DFT results

| compound | case | functional | remark | result |
|---|---|---|---|---|
| gaseous SiH2(NsBu2)⁻ | singlet, anion of: (di-sec-butylamido)dihydridosilicon | ωB97X-D3(BJ) | - | zero-point energy EZP 7.269 eV |
| gaseous MoH(CO)2⁺ | triplet, cation of: dicarbonylhydridomolybdenum | ωB97X-D3(BJ) | a ground state's spin is unsure | zero-point energy EZP 0.611 eV; lowest vibrational frequency in the harmonic approximation 97 cm⁻¹; harmonic wavenumber of the highest-frequency mode 2238 cm⁻¹ |
| gaseous Sn(GeH3)Cl3⁺ | doublet, cation of: trichloro(germyl)tin | ωB97X-D3(BJ) | - | zero-point energy EZP 0.723 eV; lowest vibrational frequency in the harmonic approximation 32 cm⁻¹; harmonic wavenumber of the highest-frequency mode 2273 cm⁻¹ |
| gaseous TeMe(CF3)⁺ | doublet, cation of: methyl(trifluoromethyl)tellurium | ωB97X-D3(BJ) | - | zero-point energy EZP 1.386 eV |
| gaseous MoO2EtCl⁻ | doublet, anion of: chloro(ethyl)dioxomolybdenum | ωB97X-D3(BJ) | - | zero-point energy EZP 1.950 eV |
| gaseous Te(NH2)(NEtMe)⁺ | doublet, cation of: amido(ethylmethylamido)tellurium | ωB97X-D3(BJ) | the ion is at best metastable | zero-point energy EZP 3.727 eV |
| gaseous MoCpH(CO)⁺ | doublet, cation of: carbonyl(cyclopentadienyl)hydridomolybdenum | ωB97X-D3(BJ) | - | zero-point energy EZP 2.769 eV |
| gaseous Mg(allyl)⁻ | singlet, anion of: (allyl)magnesium | ωB97X-D3(BJ) | - | zero-point energy EZP 1.830 eV |
| gaseous HfCp2Cl2⁺ | doublet, cation of: dichlorobis(cyclopentadienyl)hafnium | ωB97X-D3(BJ) | - | zero-point energy EZP 4.682 eV |
| gaseous AlMeBr⁺ | singlet, cation of: bromo(methyl)aluminium | ωB97X-D3(BJ) | - | zero-point energy EZP 1.015 eV; lowest vibrational frequency in the harmonic approximation 128 cm⁻¹; harmonic wavenumber of the highest-frequency mode 3159 cm⁻¹ |
| gaseous OH⁺ | triplet, cation of: hydroxyl radical | ωB97X-D3(BJ) | - | zero-point energy EZP 0.192 eV; harmonic vibrational wavenumber 3092 cm⁻¹ |
| gaseous RhCl2⁻ | triplet, anion of: rhodium dichloride | ωB97X-D3(BJ) | - | zero-point energy EZP 0.047 eV |
| gaseous As(iPr)Cl2⁺ | doublet, cation of: dichloro(isopropyl)arsine | ωB97X-D3(BJ) | - | zero-point energy EZP 2.641 eV |
| gaseous InMe2(Me-amd)⁺ | doublet, cation of: (N,N'-dimethylacetamidinato)dimethylindium | ωB97X-D3(BJ) | - | zero-point energy EZP 5.497 eV |
| gaseous Ag(PMe3)⁻ | singlet, in loosely held pieces, anion of: (trimethylphosphine)silver | ωB97X-D3(BJ) | - | zero-point energy EZP 3.097 eV |
| gaseous NbBr5⁻ | doublet, anion of: niobium pentabromide | ωB97X-D3(BJ) | - | zero-point energy EZP 0.108 eV; harmonic wavenumber of the highest-frequency mode 310 cm⁻¹ |
| gaseous InH(OMe)⁻ | singlet, anion of: hydrido(methoxo)indium | ωB97X-D3(BJ) | - | zero-point energy EZP 1.202 eV; lowest vibrational frequency in the harmonic approximation 85 cm⁻¹; harmonic wavenumber of the highest-frequency mode 2963 cm⁻¹ |
| gaseous BiPh3 | name: triphenylbismuth | ωB97X-D3(BJ) | - | zero-point energy EZP 7.452 eV |
| gaseous BClI | name: chloroiodoboron | ωB97X-D3(BJ) | - | zero-point energy EZP 0.105 eV |